Simulation summary

| Formula | Symmetry | System | Method | Remark | Result |
|---|---|---|---|---|---|
| cubic Laves phase Fe₂La | - | - | SevenNet-l3i5 (machine-learned potential) | - | volume per atom 17.3 Å³/atom |
| Mn2PdAl3 | P4/mmm | spins ferromagnetic | MS-PBEl | - | net spin moment 0.76 Bohr magnetons per atom |
| S | P21/c | -1% biaxial strain in the (010) plane | r2SCAN+D3(BJ) | - | maximum first-shell bond length around sulfur 2.197 Å |
| AlGa₄N₈ScY₂ | No. 38 | -3% strain along the [001] axis, no transverse cell relaxation | HSE06 | - | calculated energy gap 2.78 eV |
| GeMg₂O₆Si | No. 1 | uniaxial strain ε = -1.5% along [001] | rigid-ion Morse (force field) | doubtful: it relaxed to a cell whose proportions differ from the given one's by over 8% | volume per atom 10.4 Å³/atom |
| TeSe2 | C2 | - | r2SCAN+D3(BJ) | - | bulk modulus 20 GPa |
| B₄Ni | No. 166 | ε_biax = +1.6% in the (0001) plane | PBEsol | - | volume per atom 7.4 Å³/atom |
| HfNi₂Si₂Ti | No. 160 | ε_biax = -1.5% in the (0001) plane | TM | - | volume per atom 14.6 Å³/atom |
| Cd₃MgSeTe₃ | No. 156 | - | HSEsol | - | calculated energy gap 1.29 eV |
| PbZn7O8 | P3m1 | +4.5% biaxial strain in the (0001) plane, other dimensions held | HSE06 | - | calculated Eg^dir 3.116 eV |
| BaGaMnPd | No. 160 | - | LDA | doubtful: it includes the strain energy of another functional's geometry | formation enthalpy -0.13 eV/atom |
| YZnAl | P63/mmc | - | r2SCAN | - | formation enthalpy -0.53 eV/atom |
| Pt₃Se₇TeZr | No. 156 | uniaxial strain ε = +3% along [11-20] | r2SCAN+D3(BJ) | - | average lateral strain -1.389 % |
| C₂N₂NbZr₃ | No. 166 | - | PET-MAD-S 1.6 (machine-learned potential) | - | bulk modulus 230 GPa |
| Mo5Al2 | R-3m | - | SevenNet-0 (machine-learned potential) | - | formation enthalpy -0.12 eV/atom |
| AsC₂PbV₄ | No. 187 | - | r2SCAN | - | formation enthalpy -0.46 eV/atom |